* a-InGaZnO$_{4}$ (cooling rate 270 K/ps), In atom (neighbours O at 2.07, 2.07, 2.07, 2.18 and 2.25 Å; nearest metal Ga at 2.96 Å; 6.23 Å from the defect) at an O vacancy holding one H (charge 0; as H on metal; the missing O was bonded to 2 In and 2 Zn; nearest metals Zn at 1.7 Å, Zn at 1.7 Å, In at 2.7 Å, Ga at 3.0 Å and In at 3.2 Å): HSE06 on r²SCAN geometries (remark: not checked against measurements; a learned potential made the glass; the structure isn't a minimum in HSE06; it may ionize in a larger cell; this method's Ga and In couplings were 30 to 70% too small in two measured radicals; the isotropic part lacks core polarization; this form is never the stable one in HSE06) isotropic ¹¹⁵In HFCC 70.2 MHz, A$_{min}$(¹¹⁵In) (hyperfine principal value of smallest magnitude) 67.8 MHz, ¹¹⁵In A-tensor principal value (middle by absolute value) 68.3 MHz, ¹¹⁵In hyperfine interaction along the principal axis of strongest coupling 74.6 MHz